Calculated properties

At the MACE-MPA-0 (machine-learned potential) level, a vanadium-for-Cd substitution (next to 4 Te) in Cd2Mg2SeTe3 (R3m, #160) (site fraction 1/8) shows a substitution energy of 1.50 eV.
At the PET-OMat-S (machine-learned potential) level, an Au-for-Pt substitution (site 1 of 2) in Pt4Cr (C2/m, #12) (site fraction 1/24) shows a substitution energy of 0.44 eV.
According to rev-vdW-DF2, Br substituting for Te in Pt2Se3Te (P2/m) (1 in 4) (remark: doubtful: it includes the strain energy of another functional's geometry) has a substitution energy of 0.14 eV.
At the LDA level, a Ga-for-As substitution (4-fold site) in NiCoLaAs2 (Cmme, #67) (site fraction 1/12) (remark: doubtful: it includes the strain energy of another functional's geometry) shows a substitution energy of 0.76 eV.